Q: What does PBE+U give for Li5Fe7O12 (space group C2)?
A: The unit-cell edge length a is 5.157 angstrom, the length of lattice vector b is 8.995 angstrom, the cell parameter along the c axis is 9.878 angstrom and the conventional-cell β is 100.6 degrees.

Q: What does r2SCAN give for BaSrTa2O6 (space group P4/mmm)?
A: The unit-cell edge length a is 4.062 angstrom, the cell parameter along the c axis is 8.120 angstrom, the mass density is 8.463 g/cm³ and the average nearest-neighbor distance ⟨d_NN⟩ is 2.190 angstrom.